DFT results

When the reaction In(CH3)2* → InCH3* + CH3* (decomposition of an adsorbed fragment; the group's CH3 moves to a surface Si atom that is three or more bonds from its site, and its In atom bonds to a surface Si atom that is two bonds from its site) at the two atoms of one dimer (Si-In(CH3)2 and Si-CH3) on otherwise bare Si(001)-(2×1) (2.36 nm² cell) is calculated with HSE06-D3(BJ)//r2SCAN+rVV10 (remark: r2SCAN+rVV10 missed its lab check on barriers; the path was followed in a higher electronic state; the surface rearranged as it relaxed), the ΔE‡ is 0.25 eV and the reverse barrier is 1.68 eV. We ran r2SCAN+rVV10 on the reaction H* + H* → H2(g) (recombinative desorption) at the two atoms of one dimer (Si-H and C-H) on H-covered Si(001)-2×1 (2.36 nm² cell) (remark: this method missed its lab check on barriers) and found that its ΔE‡ is 3.03 eV and its reverse barrier from the adsorbed products is 0.78 eV. When the etch step CH3F(g) → CH3 (on 1 Al and 2 Ni) + F (on 1 Al) (CH3F breaking its C-F bond) on adsorbate-free NiAl(110) (0.92 nm² cell) is calculated with rev-vdW-DF2//r2SCAN+rVV10 (remark: not checked against measurements), the activation energy E_a, referenced to the adsorbed state is 0.70 eV, the energy of the transition state relative to the isolated reactants is 0.46 eV, the reverse barrier is 1.92 eV and the max_(i<j) (E_j − E_i) along the reaction path is 0.70 eV. We ran ωB97M-V//r2SCAN+rVV10 with a CCSD(T) cluster correction on the reaction SiH4(g) + Cl* → H* + SiH3Cl(g) (exchange with a surface group; the two bonds swap partners) at a surface Si atom on Cl-terminated Si0.5Ge0.5(001)-(2×1), pseudomorphically strained to Si (−2.0%) (2.36 nm² cell) (remark: not checked against measurements; one random arrangement of the alloy) and found that its E_a (relative to the adsorbed state) is 1.66 eV, its apparent activation energy (TS relative to the separated reactants) is 1.51 eV, its reverse barrier from the adsorbed products is 1.69 eV and its overall reaction barrier, maximum energy rise from any state to a subsequent state, including product desorption is 1.66 eV. We ran optB88-vdW//r2SCAN+rVV10 on the reaction OH* + AcOH → OAc* + H2O (AcOH = acetic acid) on a-MoO3 with 4.1 OH/nm² (Mo native oxide model) (1.46 nm² cell) (remark: r2SCAN+rVV10 missed its lab check on barriers; a lower path may exist; one patch of a glass that a learned potential made) and found that its activation energy E_a referenced to the adsorbed state is 0.67 eV and its apparent barrier (transition state vs. separated reactants) is -0.48 eV. When the reaction N-H* + MoOF4 → N-MoOF3* + HF on AlN(0001) surface terminated by NH2 on three quarters of the top Al and by NH3 on the remaining quarter (1.00 nm² cell) is calculated with optB88-vdW//r2SCAN+rVV10 (remark: r2SCAN+rVV10 missed its lab check on barriers; an unconfirmed saddle; includes a surface proton's move; other bonds change too; the polar slab has an unscreened field; the saddle may be that of another motion), the activation energy E_a referenced to the adsorbed state is 0.67 eV. When the etch step (*O)3Si(OH) + HF(g) + MeOH(g) → (*O)3SiF + CH3OH(g) + H2O(g) (HF replacing OH, with MeOH as the proton's relay) on amorphous SiO2 with 4.1 OH per nm² (at a site where one Si atom starts bonded to O at 1.59, O at 1.61, O at 1.64, O at 1.65 Å, 1.45 nm² cell) is calculated with HSE06-D3(BJ)//r2SCAN+rVV10 (remark: r2SCAN+rVV10 missed its lab check on barriers; one patch of a glass that a learned potential made; one site of one small amorphous model; the surface is metastable, as it has a lower form), the activation energy E_a, referenced to the adsorbed state is 1.10 eV, the energy of the transition state relative to the isolated reactants is -0.32 eV and the reverse barrier from the adsorbed products is 0.56 eV. When the reaction OH* + pyrrole → NC4H4* + H2O on amorphous HfO2 with 6.7 OH per nm² (1.19 nm² cell) is calculated with rev-vdW-DF2//r2SCAN+rVV10 (remark: r2SCAN+rVV10 missed its lab check on barriers; an approximate top, which may be no true saddle; one patch of a glass that a learned potential made), the activation energy E_a referenced to the adsorbed state is 0.53 eV and the apparent barrier (transition state vs. separated reactants) is -0.17 eV. We ran r2SCAN+rVV10 on the reaction aniline → NHPh* + H* (by N-H scission, on the surface's metal atoms) on 0.25 ML O(hcp)/Ru(0001) in the (2×2) phase (1.01 nm² cell) (remark: this method missed its lab check on barriers) and found that its activation energy E_a referenced to the adsorbed state is 1.49 eV and its apparent barrier (transition state vs. separated reactants) is -0.28 eV. When the etch step CH3F(g) → CH3 (on 1 Pd) + F (on 3 Pd) (CH3F breaking its C-F bond) on bare Pd(111) (1.05 nm² cell) is calculated with r2SCAN+rVV10 (remark: not checked against measurements; r2SCAN+rVV10's magnetism here may be an artefact), the activation energy E_a, referenced to the adsorbed state is 1.60 eV, the energy of the transition state relative to the isolated reactants is 1.25 eV, the reverse barrier is 1.57 eV and the max_(i<j) (E_j − E_i) along the reaction path is 1.60 eV. When the reaction HfCl4 → HfCl3* + Cl* on pristine Co(0001) (0.84 nm² cell) is calculated with rev-vdW-DF2//r2SCAN+rVV10 (remark: r2SCAN+rVV10 missed its lab check on barriers), the activation energy E_a referenced to the adsorbed state is 0.12 eV and the apparent barrier (transition state vs. separated reactants) is -1.74 eV. We ran rev-vdW-DF2//r2SCAN+rVV10 on the reaction O-H* + MoO2(acac)2 → O-MoO2(acac)* + Hacac (MoO2(acac)2 = bis(acetylacetonato)dioxomolybdenum) on OH-terminated amorphous Ta2O5 (4.7 OH nm⁻²) (1.27 nm² cell) (remark: r2SCAN+rVV10 missed its lab check on barriers; a higher saddle may lie on the way; a lower path may exist; one patch of a glass that a learned potential made; the slab has a lower form) and found that its activation energy E_a referenced to the adsorbed state is 0.26 eV and its apparent barrier (transition state vs. separated reactants) is -1.39 eV. We ran rev-vdW-DF2//r2SCAN+rVV10 on the reaction N-H* + TaCl5 → N-TaCl4* + HCl on non-crystalline Si3N4 with 4.3 surface NH2 and 4.3 surface NH per square nanometer (1.16 nm² cell) (remark: r2SCAN+rVV10 missed its lab check on barriers; includes a surface proton's move; its edge-sharing tetrahedra may be unusually reactive; one patch of a glass that a learned potential made; the slab has a lower form) and found that its activation energy E_a referenced to the adsorbed state is 0.89 eV. When the reaction O-H* + InMe2(dmp) → O-InMe(dmp)* + CH4 (first ligand exchange; dmp = 3-dimethylaminopropyl) on hydroxylated β-Ga2O3(010), with 5.8 terminal OH and 5.8 bridging OH per nm² (1.37 nm² cell) is calculated with rev-vdW-DF2//r2SCAN+rVV10 (remark: r2SCAN+rVV10 missed its lab check on barriers; a higher saddle may lie on the way; a lower path may exist), the E_a (relative to the adsorbed state) is 0.59 eV, the apparent activation energy (TS relative to the separated reactants) is -0.11 eV and the overall reaction barrier, maximum energy rise from any state to a subsequent state, including product desorption is 0.59 eV. We ran ωB97M-V//r2SCAN+rVV10 on the ligand transfer F* + BBr3 → Br* + BFBr2, which hands Br to a top Hf atom (originally bonded to 6 F) on (100)-oriented HfF4 surface (1.52 nm² cell) (remark: r2SCAN+rVV10 missed its lab check on barriers; a lower path may exist) and found that its activation energy E_a, referenced to the adsorbed state is 0.35 eV, its energy of the transition state relative to the isolated reactants is -0.35 eV, its reverse barrier from the adsorbed products is 0.35 eV and its overall activation energy with desorption included, taken as the largest climb from any state to a later one is 0.35 eV. We ran rev-vdW-DF2//r2SCAN+rVV10 on the reaction CH3* + H* → CH4(g) (recombinative desorption) at two bonded surface atoms (Sc-CH3 and N-H) on otherwise clean GaN(10-10) surface (1.32 nm² cell) (remark: r2SCAN+rVV10 missed its lab check on barriers) and found that its ΔE‡ is 0.87 eV.